1. CaCN2 (R-3m), +1.5% biaxial strain in the (0001) plane, other dimensions held: GGA-PBEsol energy relative to the unstrained structure 2.400 meV/atom, average in-plane stress (σxx + σyy)/2 (tensile > 0) 1.981 GPa
2. In2AlN3 (P-3m1), +1.5% shear strain between [0001] and [11-20]: GGA-PBEsol energy relative to the unstrained structure 0.858 meV/atom, τ_shear 1.662 GPa
3. rock salt strontium monoxide, -3% biaxial strain in the (001) plane: PET-OMat-S (machine-learned potential) energy relative to the unstrained structure 20.18 meV/atom, average in-plane stress (σxx + σyy)/2 (tensile > 0) -6.612 GPa
4. GaBP2 (P-4m2), -1.5% biaxial strain in the (001) plane, other dimensions held: GGA-PBEsol energy relative to the unstrained structure 6.699 meV/atom, average in-plane stress (σxx + σyy)/2 (tensile > 0) -4.389 GPa
5. HfSiC2 (P-4m2), +1.5% biaxial strain in the (001) plane: vdW-DF-C09 energy relative to the unstrained structure 4.611 meV/atom, average in-plane stress (σxx + σyy)/2 (tensile > 0) 3.494 GPa
6. zinc-blende AlAs (F-43m), +0.5% uniaxial strain along [111]: PET-OMat-S (machine-learned potential) energy relative to the unstrained structure 0.237 meV/atom, uniaxial stress (tension positive) 0.628 GPa
7. SnSi3 (P3m1), -2.4% biaxial strain in the (0001) plane, other dimensions held: r²SCAN energy relative to the unstrained structure 17.28 meV/atom, average in-plane stress (σxx + σyy)/2 (tensile > 0) -5.129 GPa
8. LaAuGe (P63mc), +1.5% biaxial strain in the (0001) plane: GGA-PBEsol energy relative to the unstrained structure 4.859 meV/atom, average in-plane stress (σxx + σyy)/2 (tensile > 0) 2.352 GPa